Simulation summary

SnGe₂S₃ [Cm] / GGA-PBE (remark: doubtful: it relaxed to a cell whose proportions differ from the given one's by over 8%) / volume: 22.5 Å³ per atom
ZrNF [P-43m] / SevenNet-0 (machine-learned potential) / formation energy: -2.36 eV per atom
MnFe3N [Pm-3m], -3% uniaxial strain along [110], other dimensions held / revPBE / density of states within about 0.2 eV of the Fermi level: 1.528 states/eV per atom / spin polarisation near the Fermi level: -13.54 % / largest spin moment on one atom: 3.228 μB
B20 CoSi [P2₁3], ε_biax = +1% in the (001) plane / GGA-PBEsol / lowest optical phonon at the zone centre (negative if imaginary): 192.5 cm⁻¹